DFT results

Within r2SCAN, the (20-1) surface of K10NaLa9H2O18 (space group C2/m) (remark: may be polar) is found to have a surface energy of 0.6 J m⁻².